We ran PBEsol+DMFT on a hexagonal FeIrGa(101̄0) slab (space group No. 189) (film thickness 10.3 Å) and found that its largest persistent d-electron local moment in the paramagnet is 2.439 μB and its largest instantaneous d-shell moment m_inst is 2.729 μB.
We ran HSE06 on a neutral As vacancy defect (Vac(As)) (site 2 of 3) in monoclinic Y₆PAs₅ (space group No. 12) (simulation box of 36 atoms) and found that its electronic DOS in a window of about ±0.4 eV centered on the Fermi energy is 0.141 states/eV per atom.
When a tetragonal YRu₄Sn₆(001) slab (space group No. 121) (film thickness 4.9 Å) is calculated with r2SCAN+SOC (remark: doubtful), the electronic DOS in a window of about ±0.2 eV centered on the Fermi energy is 1.073 states/eV per atom.
When orthorhombic Cr₅B₆ (space group No. 65) is calculated with GGA-PBEsol, the a is 2.912 angstrom, the unit-cell edge length b is 20.70 angstrom and the c is 2.884 angstrom.